Crystal; Space group; System; Functional; Result
zinc-blende ZnSe; F-43m; -1% [111] uniaxial strain; MACE-MPA-0 (machine-learned potential); "strain energy E_s 0.689 meV/atom; uniaxial stress (+ tensile, − compressive) -0.922 GPa"
ScGaAl2N4; P-42m; biaxial ε_∥ = +3.6%, (001) plane; DFT (PBE); "strain energy E_s 17.05 meV/atom; mean biaxial stress (tension positive) 6.066 GPa"
CsCl-type IrAl; -; biaxial ε_∥ = -0.5%, (001) plane; DFT (PBE); "strain energy E_s 0.722 meV/atom; mean biaxial stress (tension positive) -1.387 GPa"
cubic Mg2Si; -; -0.8% [111] uniaxial strain; PET-MAD-S 1.6 (machine-learned potential); "strain energy E_s 0.460 meV/atom; uniaxial stress (+ tensile, − compressive) -0.906 GPa"
AlB2N2P; P3m1; biaxial ε_∥ = -2%, (0001) plane; LAK; "strain energy E_s 12.62 meV/atom; mean biaxial stress (tension positive) -10.50 GPa"
rock-salt NaBr; Fm-3m; +1% uniaxial strain along [001]; MACE-MPA-0 (machine-learned potential); "strain energy E_s 0.278 meV/atom; uniaxial stress (+ tensile, − compressive) 0.317 GPa"
fcc Cu; -; biaxial ε_∥ = +0.75%, (001) plane; MEAM (force field); "strain energy E_s 0.490 meV/atom; mean biaxial stress (tension positive) 0.878 GPa"
C; R-3m; biaxial ε_∥ = -2%, (0001) plane; rev-vdW-DF2; "strain energy E_s 29.82 meV/atom; mean biaxial stress (tension positive) -26.84 GPa"
zinc-blende BP; F-43m; -3% biaxial strain in the (001) plane; WC; "strain energy E_s 26.16 meV/atom; mean biaxial stress (tension positive) -12.34 GPa"
3C-SiC; F-43m; biaxial ε_∥ = +1%, (110) plane; SevenNet-l3i5 (machine-learned potential); "strain energy E_s 2.895 meV/atom; mean biaxial stress (tension positive) 4.370 GPa"
NaCl-type BaTe; -; +1.5% [001] uniaxial strain; DFT (r2SCAN); "strain energy E_s 1.829 meV/atom; uniaxial stress (+ tensile, − compressive) 0.972 GPa"
InAl2NAs2; I-4m2; biaxial ε_∥ = +1%, (001) plane; DFT (PBE); "strain energy E_s 1.516 meV/atom; mean biaxial stress (tension positive) 1.225 GPa"
rock-salt HfC; -; biaxial ε_∥ = +1%, (001) plane; PET-OMAD-S (machine-learned potential); "strain energy E_s 4.045 meV/atom; mean biaxial stress (tension positive) 5.250 GPa"
Au; Fm-3m; -1.5% biaxial strain in the (110) plane; MACE-MPA-0 (machine-learned potential); "strain energy E_s 2.642 meV/atom; mean biaxial stress (tension positive) -1.478 GPa"
cubic GaAs; -; biaxial ε_∥ = -1.2%, (001) plane; GFN1-xTB (tight binding); "strain energy E_s 1.936 meV/atom; mean biaxial stress (tension positive) -1.081 GPa"
antifluorite Rb2Se; Fm-3m; biaxial ε_∥ = -1.5%, (001) plane; revTPSS; "strain energy E_s 1.751 meV/atom; mean biaxial stress (tension positive) -0.426 GPa"